## the reaction CH2C(CH)CH2* + O* → CH2C(C)CH2* + OH* on Ru(10-11)
RPBE//rev-vdW-DF2 results
activation barrier from the separately adsorbed reactants: 1.10 eV